Relaxed structures from a DFT study of WCl5 adsorbed on bare Pd(111)

They can include metastable forms and reference structures, such as a clean host or a free molecule. Learned potentials proposed many of the starting structures, and made any amorphous part.

A slab (Cl5Pd64W, net moment 24.2 μB), relaxed in r2SCAN+rVV10 with the first 32 atoms held:
70
Lattice="11.0037 0 0 -5.5019 9.5295 0 0 0 28" pbc="T T F"
Pd 0 1.589 5
Pd 2.751 1.589 5
Pd 5.503 1.589 5
Pd 8.254 1.589 5
Pd -1.375 3.971 5
Pd 1.375 3.971 5
Pd 4.127 3.971 5
Pd 6.878 3.971 5
Pd -2.751 6.354 5
Pd 0 6.354 5
Pd 2.751 6.354 5
Pd 5.503 6.354 5
Pd -4.127 8.736 5
Pd -1.375 8.736 5
Pd 1.375 8.736 5
Pd 4.127 8.736 5
Pd 1.375 0.794 7.246
Pd 4.127 0.794 7.246
Pd 6.878 0.794 7.246
Pd 9.629 0.794 7.246
Pd 0 3.177 7.246
Pd 2.751 3.177 7.246
Pd 5.503 3.177 7.246
Pd 8.254 3.177 7.246
Pd -1.375 5.559 7.246
Pd 1.375 5.559 7.246
Pd 4.127 5.559 7.246
Pd 6.878 5.559 7.246
Pd -2.751 7.942 7.246
Pd 0 7.942 7.246
Pd 2.751 7.942 7.246
Pd 5.503 7.942 7.246
Pd 0.002 0 9.476
Pd 5.489 0 9.474
Pd -1.375 2.389 9.466
Pd 1.381 2.382 9.494
Pd 4.105 2.381 9.493
Pd 6.865 2.391 9.466
Pd -0.001 4.785 9.499
Pd 2.744 4.769 9.467
Pd 5.491 4.788 9.504
Pd 8.248 4.765 9.471
Pd -4.124 7.143 9.479
Pd -1.386 7.144 9.477
Pd 1.367 7.152 9.47
Pd 4.123 7.153 9.473
Pd -2.755 9.528 9.482
Pd 2.745 9.524 9.486
Pd -0.021 1.602 11.719
Pd 5.511 1.605 11.712
Pd 8.249 1.586 11.716
Pd -1.374 3.939 11.727
Pd 6.866 3.938 11.726
Pd 1.374 3.97 11.729
Pd 4.116 3.97 11.721
Pd 2.742 6.35 11.712
Pd -4.11 8.751 11.743
Pd -1.41 8.755 11.74
Pd 1.38 8.757 11.732
Pd 4.106 8.756 11.733
Pd 2.742 1.615 11.803
Pd -2.757 6.325 11.753
Pd 0.028 6.33 11.762
Pd 5.456 6.334 11.768
Cl -0.327 7.824 13.924
Cl 5.808 7.756 13.931
W -2.764 7.944 13.854
Cl 2.702 0.847 14.073
Cl -2.73 5.525 14.063
Cl -2.761 7.988 16.165

A slab (Cl5Pd64W, net moment 24.2 μB), relaxed in r2SCAN+rVV10 with the first 32 atoms held:
70
Lattice="11.0037 0 0 -5.5019 9.5295 0 0 0 28" pbc="T T F"
Pd 0 1.589 5
Pd 2.751 1.589 5
Pd 5.503 1.589 5
Pd 8.254 1.589 5
Pd -1.375 3.971 5
Pd 1.375 3.971 5
Pd 4.127 3.971 5
Pd 6.878 3.971 5
Pd -2.751 6.354 5
Pd 0 6.354 5
Pd 2.751 6.354 5
Pd 5.503 6.354 5
Pd -4.127 8.736 5
Pd -1.375 8.736 5
Pd 1.375 8.736 5
Pd 4.127 8.736 5
Pd 1.375 0.794 7.246
Pd 4.127 0.794 7.246
Pd 6.878 0.794 7.246
Pd 9.629 0.794 7.246
Pd 0 3.177 7.246
Pd 2.751 3.177 7.246
Pd 5.503 3.177 7.246
Pd 8.254 3.177 7.246
Pd -1.375 5.559 7.246
Pd 1.375 5.559 7.246
Pd 4.127 5.559 7.246
Pd 6.878 5.559 7.246
Pd -2.751 7.942 7.246
Pd 0 7.942 7.246
Pd 2.751 7.942 7.246
Pd 5.503 7.942 7.246
Pd 0.002 0.013 9.5
Pd 5.487 0.011 9.499
Pd 8.246 0.005 9.467
Pd -1.368 2.375 9.494
Pd 1.376 2.385 9.468
Pd 4.115 2.385 9.468
Pd 6.857 2.375 9.493
Pd -0.004 4.776 9.476
Pd 2.744 4.77 9.472
Pd 5.493 4.776 9.473
Pd 8.246 4.766 9.456
Pd -1.376 7.159 9.475
Pd 1.369 7.158 9.47
Pd 4.121 7.158 9.47
Pd 6.869 7.159 9.477
Pd -2.758 9.509 9.503
Pd 2.745 1.598 11.716
Pd 8.245 1.603 11.726
Pd -1.393 3.985 11.717
Pd 1.373 3.998 11.728
Pd 4.117 4 11.721
Pd 6.884 3.988 11.713
Pd -2.753 6.323 11.7
Pd 0.003 6.348 11.728
Pd 5.484 6.345 11.724
Pd 2.742 6.363 11.714
Pd 1.391 8.746 11.722
Pd 4.093 8.747 11.717
Pd -0.019 1.636 11.785
Pd 5.508 1.639 11.781
Pd -4.146 8.746 11.802
Pd -1.376 8.747 11.805
W 2.743 0.208 13.893
Cl 4.583 1.816 14.024
Cl 0.956 1.882 14.01
Cl -1.113 7.983 14.109
Cl -4.478 8.051 14.107
Cl 2.739 0.352 16.199

A slab (Cl5Pd64W, net moment 0.2 μB), relaxed in rev-vdW-DF2 with the first 32 atoms held:
70
Lattice="11.0752 0 0 -5.5376 9.5914 0 0 0 28.182" pbc="T T F"
Pd 0 1.599 5.033
Pd 2.769 1.599 5.033
Pd 5.539 1.599 5.033
Pd 8.308 1.599 5.033
Pd -1.384 3.997 5.033
Pd 1.384 3.997 5.033
Pd 4.154 3.997 5.033
Pd 6.923 3.997 5.033
Pd -2.769 6.395 5.033
Pd 0 6.395 5.033
Pd 2.769 6.395 5.033
Pd 5.539 6.395 5.033
Pd -4.154 8.793 5.033
Pd -1.384 8.793 5.033
Pd 1.384 8.793 5.033
Pd 4.154 8.793 5.033
Pd 1.384 0.799 7.293
Pd 4.154 0.799 7.293
Pd 6.923 0.799 7.293
Pd 9.692 0.799 7.293
Pd 0 3.198 7.293
Pd 2.769 3.198 7.293
Pd 5.539 3.198 7.293
Pd 8.308 3.198 7.293
Pd -1.384 5.595 7.293
Pd 1.384 5.595 7.293
Pd 4.154 5.595 7.293
Pd 6.923 5.595 7.293
Pd -2.769 7.994 7.293
Pd 0 7.994 7.293
Pd 2.769 7.994 7.293
Pd 5.539 7.994 7.293
Pd 2.772 -0.001 9.541
Pd -1.377 2.401 9.531
Pd 6.917 2.401 9.528
Pd -2.766 4.796 9.545
Pd 2.77 4.795 9.531
Pd -4.143 7.183 9.546
Pd -1.389 7.184 9.545
Pd 1.383 7.193 9.534
Pd 4.157 7.195 9.537
Pd -5.527 9.585 9.543
Pd -0.007 9.584 9.542
Pd 2.769 9.586 9.542
Pd 1.399 2.391 9.562
Pd 4.138 2.39 9.561
Pd 0.007 4.809 9.56
Pd 5.534 4.811 9.562
Pd -0.013 1.604 11.799
Pd 5.558 1.607 11.792
Pd 8.312 1.591 11.8
Pd -1.372 3.962 11.808
Pd 1.392 3.99 11.808
Pd 4.152 3.992 11.802
Pd 6.918 3.961 11.805
Pd 0.039 6.373 11.843
Pd 2.77 6.384 11.789
Pd 5.501 6.375 11.844
Pd -4.125 8.801 11.817
Pd -1.409 8.805 11.813
Pd 1.398 8.806 11.808
Pd 4.145 8.806 11.807
Pd 2.771 1.614 11.896
Pd -2.764 6.361 11.86
W -2.773 7.979 13.931
Cl -0.37 7.772 14.045
Cl 5.9 7.769 14.051
Cl 2.77 0.799 14.166
Cl -2.774 5.567 14.222
Cl -2.773 8.069 16.265

A slab (Cl5Pd64W, net moment 14.2 μB), relaxed in vdW-DF2 with the first 32 atoms held:
70
Lattice="11.5682 0 0 -5.7841 10.0183 0 0 0 29.4364" pbc="T T F"
Pd 0 1.671 5.257
Pd 2.892 1.671 5.257
Pd 5.785 1.671 5.257
Pd 8.677 1.671 5.257
Pd -1.446 4.175 5.257
Pd 1.445 4.175 5.257
Pd 4.339 4.175 5.257
Pd 7.231 4.175 5.257
Pd -2.892 6.68 5.257
Pd 0 6.68 5.257
Pd 2.892 6.68 5.257
Pd 5.785 6.68 5.257
Pd -4.339 9.184 5.257
Pd -1.446 9.184 5.257
Pd 1.445 9.184 5.257
Pd 4.339 9.184 5.257
Pd 1.445 0.835 7.618
Pd 4.339 0.835 7.618
Pd 7.231 0.835 7.618
Pd 10.123 0.835 7.618
Pd 0 3.34 7.618
Pd 2.892 3.34 7.618
Pd 5.785 3.34 7.618
Pd 8.677 3.34 7.618
Pd -1.446 5.844 7.618
Pd 1.445 5.844 7.618
Pd 4.339 5.844 7.618
Pd 7.231 5.844 7.618
Pd -2.892 8.349 7.618
Pd 0 8.349 7.618
Pd 2.892 8.349 7.618
Pd 5.785 8.349 7.618
Pd -1.445 2.506 9.949
Pd 7.217 2.513 9.943
Pd 0.001 5.008 9.941
Pd 2.892 5.01 9.947
Pd 1.447 7.515 9.94
Pd 1.452 2.494 9.96
Pd 4.311 2.498 9.997
Pd -2.889 5.025 9.974
Pd 5.777 5.037 9.998
Pd -4.316 7.497 9.985
Pd -1.454 7.518 9.991
Pd 4.351 7.516 9.959
Pd -5.763 10.007 9.958
Pd -2.866 10.009 9.985
Pd -0.012 10.009 9.974
Pd 2.892 10.017 9.95
Pd -0.031 1.68 12.304
Pd 5.813 1.687 12.311
Pd 8.679 1.669 12.314
Pd 7.229 4.141 12.311
Pd -1.439 4.156 12.307
Pd 1.444 4.187 12.307
Pd 4.338 4.175 12.323
Pd 0.047 6.652 12.289
Pd 2.88 6.675 12.306
Pd -4.316 9.174 12.33
Pd 1.466 9.188 12.307
Pd 4.315 9.207 12.305
Pd 2.881 1.721 12.394
Pd -2.911 6.682 12.447
Pd 5.734 6.663 12.392
Pd -1.46 9.199 12.446
W -3.092 8.466 14.623
Cl 2.191 0.899 14.73
Cl 6.088 7.719 14.721
Cl -2.454 6.12 14.927
Cl -0.729 9.036 14.924
Cl -3.307 8.591 16.987
